Computed values

Pb2CdSe3 (space group P-3m1, no. 164)
functional: DFT (LDA)
shear modulus (VRH average): 25.75 GPa
Young's modulus (Voigt–Reuss–Hill average): 68.27 GPa
C11: 96.88 GPa
C12: 47.95 GPa
C13: 52.24 GPa

SrCoAl6 (space group P4/mmm)
functional: DFT (PBEsol)
bulk resistivity at room temperature: 14.0 μΩ·cm

HHgOF (space group Pnma, no. 62)
functional: vdW-DF-cx
remark: doubtful: it includes the strain energy of another functional's geometry
formation energy: -0.99 eV atom⁻¹

Pd3In2 (space group I4/mmm, no. 139)
functional: DFT (r2SCAN)
density of states N(E) averaged over approximately EF ± 0.2 eV: 0.327 states/eV per atom

Ta2ZrSi3C6 (space group P3m1, no. 156)
functional: DFT (r2SCAN)
density of states N(E) averaged over approximately EF ± 0.4 eV: 0.296 states/eV per atom

CSi2 (space group I-4m2, no. 119)
functional: TASK
density of states N(E) averaged over approximately EF ± 0.2 eV: 0.083 states/eV per atom

L12 PtFe3 (space group Pm-3m)
functional: mBEEF
net magnetization: 2.33 μB per atom
observed: saturation moment per atom = 2.2 μB (Cu3Au (L1_2) type, ordered, extrapolated to 0 K, magnetization)

ordered SnSe0.5S0.5 (space group I41/amd, no. 141)
functional: DFT (PBEsol)
formation energy: -0.45 eV atom⁻¹